DFT results

Compound & Theory & Remark & Result \\
\hline
ligand-exchange pathway from SiCl4 + AlH3 to SiHCl3 + AlH2Cl in the gas phase & r2SCAN-D4//ωB97X-D3(BJ) & not checked against measurements & H(products) − H(reactants) at 298 K -78.1 kJ mol⁻¹ \\
gas-phase reaction PH2(SMe) → PH + MeSH & ωB97M(2)//PBE0-D3(BJ) & not checked against measurements & molar enthalpy of reaction, Δ_rH_m, at 298 K 229.8 kJ mol⁻¹ \\
gas-phase reaction AlH3(N(CH3)3) → AlH3 + N(CH3)3 & ωB97M-V//PBE0-D3(BJ) & this method missed its lab check & 298 K enthalpy of reaction 136.2 kJ mol⁻¹ \\
gas-phase reaction TeH(OEt) → Te + EtOH & ωB97M-V//PBE0-D3(BJ) & not checked against measurements; spin-orbit coupling is treated only roughly & molar enthalpy of reaction, Δ_rH_m, at 298 K 38.8 kJ mol⁻¹; reaction Gibbs free energy at 298 K and 1 bar 5 kJ mol⁻¹; reaction Gibbs free energy at 500 K and 1 bar -19 kJ mol⁻¹; reaction Gibbs free energy at 700 K and 1 bar -42 kJ mol⁻¹ \\